We ran hybrid DFT (HSE06) on a N-for-O substitution neighboring H at an interstitial site in hexagonal La$_{2}$O$_{3}$ (charge +1, spin 1/2, on the O site with 6 La at a mean 2.73 Å, about C1 symmetry, nucleus: La with 6 O at 2.30 to 2.78 Å and 1 N at 2.78 Å, 2.78 Å from the atom with the most spin) (remark: this charge is never the stable one) and found that its net spin on the atom (in its Voronoi cell) is 0.012 electrons, its net s spin on the atom (in its PAW sphere) is 0.001 electrons, its net p spin on the atom (in its PAW sphere) is 0.008 electrons and its net f spin on the atom (in its PAW sphere) is 0.001 electrons.
When a Hf-for-Ga substitution neighboring a Mg-for-Ga substitution in beta-Ga$_{2}$O$_{3}$ (C2/m) (charge +1, spin 1/2, on the Ga site with 6 O at a mean 2.00 Å and the Ga site with 6 O at a mean 2.00 Å, about C1 symmetry, nucleus: Mg with 6 O at 1.98 to 2.12 Å, part of the defect, 2.12 Å from the atom with the most spin) is calculated with hybrid DFT (HSE06), the net spin on the atom (in its Voronoi cell) is -0.004 electrons, the net s spin on the atom (in its PAW sphere) is -0.001 electrons and the net p spin on the atom (in its PAW sphere) is -0.001 electrons.
When a Cl-for-O substitution neighboring an Y-for-Zr substitution in m-ZrO$_{2}$ (charge -1, spin 1/2, on the O site with 3 Zr at a mean 2.09 Å, about C1 symmetry, nucleus: Zr with 6 O at 2.09 to 2.29 Å and 1 Cl at 2.46 Å, with the most spin) is calculated with hybrid DFT (HSE06), the net spin on the atom (in its Voronoi cell) is 0.398 electrons, the net s spin on the atom (in its PAW sphere) is 0.031 electrons, the net d spin on the atom (in its PAW sphere) is 0.293 electrons and the net f spin on the atom (in its PAW sphere) is 0.001 electrons.
When a Ge-for-Si substitution neighboring a P-for-Si substitution in beta-Si$_{3}$N$_{4}$ (charge 0, spin 1/2, about C1 symmetry, nucleus: Si with 4 N at 1.74 Å, 4.52 Å from the atom with the most spin) is calculated with r²SCAN on HSE06 geometries (remark: this charge is never the stable one), the net spin on the atom (in its Voronoi cell) is 0.005 electrons.
When antisite C on the Si sublattice neighboring a native C interstitial in 4H-SiC (4H polytype, charge -1, spin 1/2, on the quasi-cubic site of Si, about Cs symmetry, nucleus: Si with 4 C at 1.83 to 1.89 Å, 2.67 Å from the atom with the most spin, mean of 2 alike) is calculated with hybrid DFT (HSE06), the net spin on the atom (in its Voronoi cell) is 0.032 electrons, the net s spin on the atom (in its PAW sphere) is 0.006 electrons, the net p spin on the atom (in its PAW sphere) is 0.010 electrons and the net d spin on the atom (in its PAW sphere) is 0.004 electrons.
We ran hybrid DFT (HSE06) on a Ti-for-Hf substitution neighboring an Y-for-Hf substitution in baddeleyite-type HfO$_{2}$ (charge 0, spin 1/2, about C1 symmetry, nucleus: Hf with 7 O at 2.00 to 2.30 Å, 2.17 Å from the atom with the most spin) (remark: a lower, rearranged state exists) and found that its net spin on the atom (in its Voronoi cell) is -0.014 electrons, its net s spin on the atom (in its PAW sphere) is -0.001 electrons, its net p spin on the atom (in its PAW sphere) is -0.001 electrons and its net d spin on the atom (in its PAW sphere) is -0.013 electrons.
We ran PBEsol on HSE06 geometries on Ti at an interstitial site in ZB GaAs (charge +2, spin 1, about C3v symmetry, nucleus: Ga with 4 As at 2.38 to 2.56 Å and 1 Ti at 2.66 Å, 2.66 Å from the atom with the most spin, mean of 3 alike) and found that its net spin on the atom (in its Voronoi cell) is 0.036 electrons.
We ran hybrid DFT (HSE06) on a Sn-for-Ge substitution neighboring a vacancy on the Si sublattice in zinc-blende SiGe (F$\bar{4}$3m) (an ordered alloy, charge +1, spin 1/2, about Cs symmetry, nucleus: Si with 4 Ge at 2.39 to 2.42 Å, 6.01 Å from the atom with the most spin, mean of 2 alike) (remark: sensitive to the k-mesh) and found that its net spin on the atom (in its Voronoi cell) is 0.021 electrons, its net s spin on the atom (in its PAW sphere) is 0.001 electrons, its net p spin on the atom (in its PAW sphere) is 0.009 electrons and its net d spin on the atom (in its PAW sphere) is 0.001 electrons.
We ran DD-PBE0 on HSE06 geometries on a Tc-for-Ga substitution in InGaZnO$_{4}$ (P2/m) (Ga and Zn ordered in rows, charge 0, spin 2, about Cs symmetry, nucleus: Tc with 5 O at 2.00 to 2.20 Å, part of the defect and with the most spin) and found that its net spin on the atom (in its Voronoi cell) is 3.221 electrons.
We ran hybrid DFT (HSE06) on substitutional S neighboring substitutional S in diamond cubic Si (charge +1, spin 1/2, about D3d symmetry, nucleus: Si with 4 Si at 2.35 to 2.36 Å, 3.86 Å from the atom with the most spin, mean of 6 alike) (remark: probably depends on the cell's size; sensitive to the k-mesh) and found that its net spin on the atom (in its Voronoi cell) is 0.006 electrons and its net s spin on the atom (in its PAW sphere) is 0.001 electrons.
When a Cd-for-Ga substitution neighboring a Cd-for-Ga substitution in 3C-GaP (charge -1, spin 1/2, about C2v symmetry, nucleus: P with 2 Ga at 2.30 Å and 2 Cd at 2.52 Å, with the most spin) is calculated with hybrid DFT (HSE06), the net spin on the atom (in its Voronoi cell) is 0.345 electrons, the net s spin on the atom (in its PAW sphere) is 0.007 electrons and the net p spin on the atom (in its PAW sphere) is 0.198 electrons.
We ran hybrid DFT (HSE06) on a Ga-for-Hf substitution neighboring a Ti-for-Hf substitution in HfZrO$_{4}$ (Pc) (polar orthorhombic phase, Hf and Zr in alternate (001) planes, charge 0, spin 1/2, about C1 symmetry, nucleus: Zr with 7 O at 2.03 to 2.29 Å, 3.53 Å from the atom with the most spin) (remark: a lower, rearranged state exists) and found that its net spin on the atom (in its Voronoi cell) is -0.003 electrons, its net s spin on the atom (in its PAW sphere) is -0.001 electrons and its net d spin on the atom (in its PAW sphere) is -0.003 electrons.
We ran r²SCAN on HSE06 geometries on substitutional C neighboring a single vacancy in diamond-cubic Ge (at the measured lattice, charge -2, spin 1, about Cs symmetry, nucleus: Ge with 4 Ge at 2.46 to 2.52 Å, 4.87 Å from the atom with the most spin, mean of 2 alike) and found that its net spin on the atom (in its Voronoi cell) is 0.070 electrons.
We ran DD-PBE0 on HSE06 geometries on a F-for-O substitution neighboring a vacancy on the O sublattice in zircon-type HfSiO$_{4}$ (charge 0, spin 1/2, about Cs symmetry, nucleus: Hf with 7 O at 2.08 to 2.27 Å, 2.98 Å from the atom with the most spin) (remark: this charge is never the stable one) and found that its net spin on the atom (in its Voronoi cell) is 0.060 electrons.
When a P-for-Si substitution neighboring a vacancy on the O sublattice in zircon-type ZrSiO$_{4}$ (charge 0, spin 1/2, about Cs symmetry, nucleus: Si with 4 O at 1.63 Å, 3.62 Å from the atom with the most spin) is calculated with r²SCAN on HSE06 geometries, the net spin on the atom (in its Voronoi cell) is 0.006 electrons.
When a B-for-Si substitution neighboring a P-for-Si substitution in Si$_{2}$N$_{2}$O (Cmc2$_{1}$) (charge +1, spin 1/2, about C1 symmetry, nucleus: P with 1 O at 1.56 Å and 3 N at 1.63 to 1.66 Å, part of the defect, 4.17 Å from the atom with the most spin) is calculated with PBEsol on HSE06 geometries (remark: not fully relaxed), the net spin on the atom (in its Voronoi cell) is 0.001 electrons.
When a Ga-for-Al substitution neighboring a Zr-for-Al substitution in w-AlN (charge 0, spin 1/2, about Cs symmetry, nucleus: Al with 4 N at 1.85 to 1.90 Å, 3.21 Å from the atom with the most spin, mean of 2 alike) is calculated with DD-PBE0 on HSE06 geometries, the net spin on the atom (in its Voronoi cell) is 0.007 electrons.
When Si on Al's site in theta-Al2O3 (C2/m) (charge 0, spin 1/2, on the Al site with 4 O at a mean 1.77 Å, about C1 symmetry, nucleus: Si with 4 O at 1.69 to 1.75 Å, part of the defect and with the most spin) is calculated with PBEsol on HSE06 geometries (remark: this charge is never the stable one), the net spin on the atom (in its Voronoi cell) is 0.326 electrons.
We ran r²SCAN on HSE06 geometries on substitutional Mg neighboring substitutional O in C (Fd$\bar{3}$m) (charge -1, spin 1/2, about Cs symmetry, nucleus: C with 4 C at 1.53 to 1.55 Å, 2.34 Å from the atom with the most spin) and found that its net spin on the atom (in its Voronoi cell) is 0.026 electrons.
When a F-for-O substitution neighboring H at an interstitial site in MgO (Fm$\bar{3}$m) (charge +1, spin 1/2, about C3v symmetry, nucleus: F with 1 H at 1.98 Å and 3 Mg at 2.05 Å, part of the defect, 1.98 Å from the atom with the most spin) is calculated with PBEsol on HSE06 geometries (remark: this charge is never the stable one), the net spin on the atom (in its Voronoi cell) is 0.054 electrons.
We ran r²SCAN on HSE06 geometries on a N-for-O substitution neighboring a Si-for-Y substitution in bixbyite Y$_{2}$O$_{3}$ (charge -1, spin 1/2, on the Y site with 6 O at a mean 2.28 Å, about C1 symmetry, nucleus: O with 4 Y at 2.21 to 2.30 Å, 4.17 Å from the atom with the most spin) (remark: this charge is never the stable one) and found that its net spin on the atom (in its Voronoi cell) is 0.058 electrons.
When an Ir-for-Ti substitution in antiferrodistortive SrTiO$_{3}$ (charge 0, spin 1/2, about C1 symmetry, nucleus: Sr with 12 O at 2.65 to 2.87 Å, 3.38 Å from the atom with the most spin) is calculated with r²SCAN on HSE06 geometries (remark: some of the distortion may be the host's own), the net spin on the atom (in its Voronoi cell) is 0.001 electrons.